First-principles data

formula & space group & system & functional & result \\
\hline
As₄GeHg₂Sn & #82 & (001) surface & r²SCAN+rVV10 & surface formation energy 0.67 J/m2 \\
Ta2O5 & Pnma & (100) surface & r2SCAN & r2SCAN molecular adsorption energy of H₂ -0.14 eV \\
Ge₂Ru₃Zn & #65 & - & r2SCAN & V/N 13.5 Å³ per atom \\
La5Ni2Si3 & P21/m & - & r2SCAN & D_calc 6.02 g/cm3; formation energy with respect to competing phases 5 meV/atom; cohesive energy per atom 4.95 eV/atom; total DOS at the Fermi energy 0.77 per eV per atom \\
Al₇AuSr₂ & #115 & - & r2SCAN & computed VBM–CBM gap 0.00 eV \\
Cu₉KMgMnS₁₃Sb₄ & #5 & - & HSE06 & computed VBM–CBM gap 1.95 eV \\
Zr20Pd3Ge9 & P63/mcm & - & a learned potential, on a structure that the potential relaxed and DFT didn't & mean atomic volume of the structure optimised with a machine-learned potential and not with DFT 19.53 Å³ per atom; energy of formation ΔEf from a machine-learned interatomic potential at the geometry optimized with that potential rather than DFT -0.742 eV/atom; ΔE_MLIP vs. competing phases (MLIP-relaxed, not DFT-relaxed) 49 meV/atom \\
AlNa₃Te₃ & #64 & - & HSE06 & computed VBM–CBM gap 3.21 eV \\